Compound & Space group & Method & Result \\
\hline
FeScO₃ & Pnma, no. 62 & r2SCAN+rVV10 & theoretical Eg 1.18 eV \\
CuIn5Te8 & P-42m & r2SCAN+rVV10 & E_form -0.40 eV per atom \\
MnCrO₄ & Cmcm, no. 63 & r2SCAN+rVV10 & E_form -2.01 eV per atom \\
Cs2NaLiF4 & C2 & r²SCAN & E_form -2.87 eV per atom \\